Simulation summary

hcp Ru(0001) / 11 atomic planes of N-terminated rock-salt TiN(111) / hcp Ru(0001) junction, layers named in order from the bottom, domain matching 9:7:9 in surface cells, strain within 1.6%, close-packed rows offset in azimuth by 19° then 19° relative to the preceding layer by DFT-r2SCAN (remark: this method missed its lab check; an idealized interface) → thermodynamic work of adhesion, upper ruthenium on TiN 2.58 J m⁻²
fcc Ir(111) / Ti-terminated C49 TiSi2(010) junction, sequence from the lowest layer up, 12:6 near-coincidence of surface cells, strains within 2.1%, 14° rotation between one crystal's close-packed rows and the next's by RPBE (remark: the same calculation in r2SCAN missed its lab check; an idealized interface) → work of adhesion between lower Ir and upper TiSi2 3.60 J m⁻²
coincidence interface of Ir(111) with Ta-terminated WC-type TaN(0001), 16:13 coincidence cell, rotation angle 13.9°, TaN strained by 2.7% and 2.7% by DFT-r2SCAN (remark: this method missed its lab check; an idealized interface; its electronic or magnetic state is unsure) → work of adhesion per unit area 6.10 J m⁻²
hcp Ru(0001) / L10 TiAl(101) junction, bottom-up layer order, 4:2 surface-cell ratio, up to 2.7% applied strain, close-packed rows parallel by RPBE (remark: the same calculation in r2SCAN missed its lab check; an idealized interface) → work of adhesion between lower Ru and upper TiAl 4.37 J m⁻²